Computed values

At the r2SCAN level, Cu2V4O11 (C2/m) shows a ΔHf of -2.13 eV per atom. At the r2SCAN+rVV10 level, orthorhombic caesium metaborate (Cmc2₁) shows a ΔHf of -2.43 eV per atom. Measurements on CsBO2 (R-3c) find a formation enthalpy of -972 kJ/mol (298 K). According to r2SCAN+rVV10, Cs3LaBi2 (Ibam) has a ΔHf of -0.73 eV per atom. According to r2SCAN, monoclinic vanadium dioxide fluoride (Cc) has a density of 3.49 g/cm^3, a signed distance to the hull of all other phases (positive above) of 52 meV per atom and an atomisation energy per atom of 5.40 eV per atom.